rhombohedral perovskite lanthanum aluminate, Mo_i, best-case growth conditions for incorporation, μ_Mo = 0 eV with the elemental standard state as zero by r2SCAN with HSE06 band edges (remark: a lower state may be missing; not checked against measurements) -> formation energy with Fermi level at valence band top (charge +3) 0.68 eV, formation energy with Fermi level at valence band top (charge +2) 3.16 eV, formation energy with Fermi level at valence band top (charge +1) 6.20 eV, formation energy with Fermi level at valence band top (charge 0) 9.86 eV, formation energy with Fermi level at valence band top (charge -1) 14.44 eV, formation energy with Fermi level at valence band top (charge -2) 19.71 eV
InAl3P4 in P-43m, #215, Be_In, chemically ordered alloy, growth conditions giving the lowest formation energy, Δμ(Be) = -0.23 eV, Δμ(In) = -0.27 eV with respect to elemental Be and In by r2SCAN with HSE06 band edges (remark: not checked against measurements) -> formation energy with Fermi level at valence band top (charge +1) 1.56 eV, formation energy with Fermi level at valence band top (charge -1) 1.50 eV, formation energy with Fermi level in mid gap 0.30 eV
inverse spinel zinc orthostannate in P4122, #91, As_i, best-case growth conditions for incorporation, μ_As = 0 eV with the elemental standard state as zero by r2SCAN with HSE06 band edges + a hydrogenic model with r2SCAN's band mass (remark: a lower state may be missing; not checked against measurements) -> formation energy with Fermi level at valence band top (charge 0) 5.33 eV
In3AlAs4 in P-43m, #215, Pd_i, alloy with ordered site occupancies, growth conditions best suited to forming the defect, μ_Pd − μ_Pd(elemental) = -0.78 eV by r2SCAN+rVV10 with HSE06 band edges (remark: a lower state may be missing; not checked against measurements) -> formation energy with Fermi level at valence band top (charge +2) 1.78 eV, formation energy with Fermi level at valence band top (charge +1) 1.40 eV, formation energy with Fermi level at valence band top (charge 0) 1.60 eV, formation energy with Fermi level in mid gap 1.60 eV
Ge4SeS3 in P-1, #2, Pt_Ge, ordered alloy, 2i site, 2 S + 1 Se nearest neighbours at a mean 2.48 Å, under the growth conditions most favourable to the defect, Δμ_Pt = -1.48 eV, Δμ_Ge = 0 eV by r2SCAN+rVV10 with HSE06 band edges (remark: the defect may not keep this charge in a larger cell; not checked against measurements) -> formation energy with Fermi level at valence band top (charge +2) 2.47 eV
GaAl3P4 in P-43m, #215, Sn_Ga, chemically ordered alloy, growth conditions giving the lowest formation energy, Δμ(Sn) = 0 eV, Δμ(Ga) = -0.94 eV with respect to elemental Sn and Ga by r2SCAN with HSE06 band edges + a hydrogenic model with r2SCAN's band mass (remark: not converged with the cell's size; not checked against measurements) -> formation energy with Fermi level at valence band top (charge 0) 1.06 eV